{"formula": "amorphous phase of In-Ga-Zn-O with 4:1:1 cation stoichiometry", "case": "O atom (neighbours Ga at 1.85 Å (which has 4 O), In at 2.02 Å (5 O), In at 2.09 Å (5 O)), quenched structure 6 without defects, reorganized into a lower-energy form, spectrum broadened by 1 eV, energy scale aligned using the measured ZnO peak", "xc": "r²SCAN with a full core hole", "remark": "such values missed their lab check; a learned potential made the glass", "onset of the O K-edge absorption (where the cross-section reaches 0.25 Mb) [eV]": 531.90, "centroid of the O K-edge absorption (over 528 to 548 eV) [eV]": 538.57, "peak energy of the O K-edge absorption (1st of 3 peaks) [eV]": 534.4, "peak energy of the O K-edge absorption (2nd of 3 peaks) [eV]": 537.2, "peak energy of the O K-edge absorption (3rd of 3 peaks) [eV]": 545.7}